{"compound": "InGaZnO4", "space_group": "P2/m", "system": "Cr_Ga, Ga and Zn ordered in rows, charge +1, spin 1, about Cs symmetry, nucleus: In with 6 O at 2.14 to 2.23 Å, 3.61 Å from the atom with the most spin, mean of 2 alike", "method": "DFT-HSE06", "remark": "the isotropic part lacks core polarization", "A(¹¹⁵In) principal value (smallest in magnitude) [MHz]": 13.8, "A(¹¹⁵In) principal value (second largest in magnitude) [MHz]": 14.0, "A(¹¹⁵In) principal value (largest in magnitude) [MHz]": 17.6}
{"compound": "bixbyite In2O3", "space_group": "Ia-3", "system": "F_O–F_i center, charge +1, spin 1/2, about C1 symmetry, nucleus: In with 6 O at 2.11 to 2.21 Å, 4.52 Å from the atom with the most spin", "method": "DFT-HSE06", "remark": "the isotropic part lacks core polarization", "A(¹¹⁵In) principal value (smallest in magnitude) [MHz]": -180, "A(¹¹⁵In) principal value (second largest in magnitude) [MHz]": -196, "A(¹¹⁵In) principal value (largest in magnitude) [MHz]": -199}